Computed values

copper iron diselenide [No. 156]; GGA-PBE; calculated bandgap 0.00 eV